Calculated properties

crystal; functional; remark; mass density ρm [g/cm³]; tensile modulus [GPa]; average cation CN; average nearest-neighbor bond length [Å]; formation energy per atom [eV per atom]
melt-quenched amorphous AlSiON (22 at.% Al, 18 at.% Si, 42 at.% O and 18 at.% N); r2SCAN+rVV10; a learned potential made the glass; 2.929; 161; 4.22; 1.766; -2.47
amorphous Si64B28Ba8 oxynitride with 35% N; r2SCAN+rVV10; a learned potential made the glass; 2.749; 86.0; 4.00; 1.817; -2.17